Simulation summary

formula; case; theory; mean Bader charge of Mg [e]; mean Bader charge of Hf [e]; mean Bader charge of O [e]
orthorhombic Pbcn (No. 60) HfO₂ with Mg on 3.12% of the cation sublattice, compensating vacancies on 1.56% of the O sublattice and uncompensated vacancies on another 1.56% of the O sublattice; fully relaxed, single Hf₃₁MgO₆₂ SQS; r²SCAN+rVV10; 1.76; 2.69; -1.38